Simulation summary

compound & symmetry & case & functional & remark & result & expt. \\
\hline
InGaAlAs$_{3}$ & Imm2, orthorhombic & (010)-oriented surface, 4.1-Å-thick slab & GGA-PBEsol & - & E$_{vac}$ − E$_{CBM}$ 3.89 eV & - \\
AlCu & R-3m, rhombohedral & - & DFT-LDA & - & average DOS within approximately ±0.4 eV of the Fermi level 0.310 states/eV per atom & - \\
WC-type NbN & - & - & RPBE & - & average DOS within approximately ±0.2 eV of the Fermi level 0.109 states/eV per atom & - \\
La$_{2}$ScAlO$_{6}$ & R-3, rhombohedral & cadmium substitutional on scandium, 1/4 substitution & vdW-DF-C09 & doubtful: a missing or small moment may come from starting with too little spin, or none & net μ$_{spin}$ per cell 0.000 μ_B; maximum site-projected spin moment 0.000 μ_B & - \\
orthorhombic PtSi & - & (001)-oriented surface, 5.9-Å-thick slab & PET-OMat-S (machine-learned potential) & - & surface energy γ 1.24 J m-2 & - \\
beta-Ga$_{2}$O$_{3}$ & C2/m, monoclinic & (001)-oriented surface, 16.9-Å-thick slab & GGA-PBEsol & - & E$_{vac}$ − E$_{CBM}$ 5.72 eV & Ga2O3 (C2/m): electron affinity 4 eV (approximate) \\
PbBi & Fm-3m & (001) surface, 12.8 Å film & WC & doubtful & average DOS within approximately ±0.2 eV of the Fermi level 0.597 states/eV per atom & - \\
Si$_{3}$H & - & aluminum substitutional on silicon (site 2 of 3) in a sheet, 1/24 substitution & GGA-PBEsol & - & substitutional energy 1.06 eV & - \\
Fe$_{4}$Pt$_{5}$Ni$_{7}$ & Cmm2, orthorhombic & - & r²SCAN & - & cell volume per atom 12.6 Å³/atom & - \\
W$_{2}$MoSi$_{6}$ & C222, orthorhombic & (001)-oriented surface, 19.8-Å-thick slab & HSE06+D3(BJ)-ATM & - & calculated band gap E$_{g}$ 0.00 eV & - \\
SnGeTeSe & - & nanosheet & HSE & doubtful: it includes the strain energy of another functional's geometry & enthalpy of mixing from the two-dimensional end members SnGeSe$_{2}$ and SnGeTe$_{2}$ of the same structure type 13.13 meV atom⁻¹ & - \\
TiIrO4 & Cmmm & (010) surface, 9.7 Å film & GGA-PBEsol & - & average DOS within approximately ±0.2 eV of the Fermi level 0.513 states/eV per atom & - \\
beta-Si$_{3}$N$_{4}$ & - & (0001)-oriented surface, 7.3-Å-thick slab & PBE0@PBE & - & VBM depth below vacuum 7.06 eV & - \\
WMoSe$_{4}$ & P-6m2, hexagonal & - & MACE-MPA-0+D3(BJ) (machine-learned potential) & - & elastic modulus C$_{44}$ 15.69 GPa; ν (Hill average) 0.244 & - \\
Hf$_{2}$InC MAX phase & P6$_{3}$/mmc, hexagonal & (10-10)-oriented surface, 14.4-Å-thick slab & GGA-PBE & - & surface energy γ 2.35 J m-2 & - \\
GaAl$_{3}$As$_{2}$SbP & Pm, monoclinic & neutral antisite gallium on the phosphorus sublattice, 32-atom host supercell & DFT-LDA & doubtful & net μ$_{spin}$ per cell 0.069 μ_B & - \\
TaNbP$_{2}$ & Pmm2, orthorhombic & - & SevenNet-0 (machine-learned potential) & - & G$_{VRH}$ 70.38 GPa; VRH Young's modulus 188.3 GPa; ν (Hill average) 0.338; v$_{L}$ (polycrystal) 5.752 km/s; isotropic aggregate V$_{S}$ 2.849 km/s; Debye characteristic temperature from elastic data 377.2 K & - \\
WMoTe$_{4}$ & C2/m, monoclinic & nanosheet, 2-layer slab & HSE06@PBE & - & calculated band gap E$_{g}$ 1.45 eV & - \\
rock salt MgO & - & (110)-oriented surface, 14.9-Å-thick slab & GGA-PBE & - & surface energy γ 2.14 J m-2 & MgO (Fm-3m): mean surface energy 1.04 J/m² (powder, heat of solution) \\
ZnAlGaSe$_{4}$ & I-4, tetragonal & - & SevenNet-0 (machine-learned potential) & - & G$_{VRH}$ 20.29 GPa; VRH Young's modulus 51.49 GPa; elastic modulus C$_{11}$ 53.29 GPa; elastic modulus C$_{12}$ 27.86 GPa; elastic modulus C$_{13}$ 28.96 GPa; elastic modulus C$_{33}$ 55.94 GPa & - \\
chalcostibite-type CuSbSe$_{2}$ & - & (010)-oriented surface, 8.1-Å-thick slab & PET-MAD-S 1.6 (machine-learned potential) & - & surface energy γ 0.25 J m-2 & - \\
AlB2-type ZrB2 & P6/mmm & Cl substituting for B, 1 in 16 & GGA-PBE & - & average DOS within approximately ±0.4 eV of the Fermi level 0.269 states/eV per atom & - \\
BiSbSeTe$_{2}$ & Pm, monoclinic & - & PBEsol+D3 & doubtful: it includes the strain energy of another functional's geometry & formation enthalpy -0.17 eV/atom & - \\
clinosafflorite (CoAs$_{2}$) & - & (010)-oriented surface, 5.8-Å-thick slab & GGA-PBEsol & - & VBM depth below vacuum 4.91 eV & - \\